Simulation summary

At the PET-OMat-S (machine-learned potential) level, the (110) surface of Y4RuNi3 in P4/mmm (4.7 Å film) shows a surface energy γ of 0.97 J m⁻².
At the DFT (r2SCAN) level, the (100) surface of tetragonal TaIr in I4_1/amd, tetragonal (9.7 Å film) shows a surface energy γ of 3.18 J m⁻².
According to DFT-PBEsol, the (110) surface of Y4Ag3Zn in P4/mmm (7.5 Å film) has a surface energy γ of 1.17 J m⁻².
According to PET-MAD-S 1.6 (machine-learned potential), the (101) surface of tetragonal FrAlGe in P4/nmm, tetragonal (7.9 Å film) has a surface energy γ of 0.39 J m⁻².